DFT results

When the Ga_Co defect in rhombohedral CoFe3Nb2 in R-3m, #166 (1 in 4) is calculated with SevenNet-0 (machine-learned potential), the substitution energy is -0.4 eV.